First-principles data

Crystal, Symmetry, Case, Functional, Remark, Fermi-contact hyperfine coupling a for silicon-29 [MHz], Anisotropic ²⁹Si hyperfine constant b (A∥ = a + 2b) [MHz]
β-Si3N4, P63/m, "Ge_{N} center, charge 0, spin 1/2, on the N site with 3 Si at a mean 1.73 Å, about C3h symmetry, nucleus: Si with 4 N at 1.74 to 1.76 Å, 3.37 Å from the atom with the most spin, mean of 6 alike", r2SCAN on HSE06 geometries, this charge is never the stable one; the isotropic part lacks core polarization, 2.05, -0.30
low quartz (SiO2), -, "H_{i}–O_{i} center, charge 0, spin 1/2, about C1 symmetry, nucleus: Si with 4 O at 1.59 to 1.63 Å, 3.14 Å from the atom with the most spin", r2SCAN on HSE06 geometries, the isotropic part lacks core polarization, 2.47, 0.37
4H-SiC, -, "Ti_{Si}–V_{C} center, 4H polytype, charge -1, spin 1/2, on the hexagonal site of C and the quasi-cubic site of Si, about Cs symmetry, nucleus: Si with 4 C at 1.88 to 1.89 Å, 5.18 Å from the atom with the most spin, mean of 2 alike", HSE06, the isotropic part lacks core polarization, -28.3, -3.17
diamond cubic Si, Fd-3m, "C_{i}–C_{i} center, charge -1, spin 1/2, about Cs symmetry, nucleus: Si with 4 Si at 2.32 to 2.36 Å, 5.12 Å from the atom with the most spin, mean of 2 alike", PBEsol on HSE06 geometries, the isotropic part lacks core polarization, -19.1, -1.52